Calculated properties

compound, case, method, remark, result
amorphous Ga-Zn oxide (Ga:Zn = 1:1), "Zn atom (bonded to 3 O and 1 H; to 4 O without the defect; 1.77 Å from the defect) at an O vacancy holding two H (charge 0; as two H on metals; the missing O was bonded to 1 Ga and 2 Zn; nearest metals Ga at 1.8 Å, Zn at 2.0 Å, Zn at 2.1 Å, Zn at 2.8 Å and Zn at 3.7 Å)", LAK on r2SCAN geometries, such values missed their lab check; a learned potential made the glass, ⁶⁷Zn quadrupolar coupling constant C_Q -19.6 MHz
amorphous phase of In-Ga-Zn-O with 2:1:3 cation stoichiometry, "Zn atom (bonded to 4 O; 3.26 Å from the defect) at an O vacancy (charge 0; the missing O was bonded to 1 In, 1 Ga and 1 Zn; nearest metals Ga at 1.7 Å, Zn at 1.7 Å, In at 2.2 Å, In at 3.0 Å and Zn at 3.3 Å)", DFT-r2SCAN, such values missed their lab check; a learned potential made the glass, ⁶⁷Zn quadrupolar coupling constant C_Q 26.0 MHz; quadrupolar asymmetry parameter η_Q 0.20
amorphous In-Zn oxide (In:Zn = 1:2), "Zn atom (bonded to 5 O at 1.97 to 2.20 Å), defect-free, quenched sample 6", DFT-r2SCAN, such values missed their lab check; a learned potential made the glass, ⁶⁷Zn quadrupolar coupling constant C_Q 11.3 MHz; quadrupolar asymmetry parameter η_Q 0.72
amorphous InGaZnO4 (cooled at 270 K/ps), "Zn atom (bonded to 4 O; 2.76 Å from the defect) at interstitial H (charge -1; as a hydroxyl; nearest metals In at 2.4 Å, In at 2.6 Å, Zn at 2.6 Å, Zn at 2.8 Å and Ga at 2.9 Å)", HSE06 on r2SCAN geometries, "such values missed their lab check; a learned potential made the glass; it may ionize in a larger cell; metals trap two of the electrons, and in HSE06 such forms are almost never as stable as charge +1; includes a lasting rearrangement of the glass", ⁶⁷Zn quadrupolar coupling constant C_Q -29.6 MHz